DFT results

With SevenNet-0 (machine-learned potential), we obtain for orthorhombic ordered GaAs0.2Sb0.8 in Imm2 a formation energy of -0.17 eV/atom.

Calculations on Sb substituting for Cd in MgCdCl4 in C2/m (1 in 6) with PBE+D3(BJ) yield a net spin moment of the cell of 1 μB and a largest spin moment on one atom of 0.360 μB.

Calculations on a neutral Mo vacancy (VMo) in A15 Mo3Pt (platinum-rich, 32 atoms/cell) with DFT-PBEsol yield a formation energy of 2.41 eV.

Calculations on Hf2GeSiO8 in C2 with DFT-PBEsol yield a density of 3.408 g/cm³, a mean distance to the nearest neighbour of 1.722 Å and a mean distance from Hf to its 4 nearest neighbours of 1.923 Å.